First-principles data

InCp adsorbed on bare Cu(111), coverage 1.14 per nm², intact by rev-vdW-DF2 → shortest In_ads–Cu_surf bond distance 2.67 Å